We ran GGA-PBEsol on TaVGe in P4/nmm and found that its energy of formation is -0.42 eV per atom.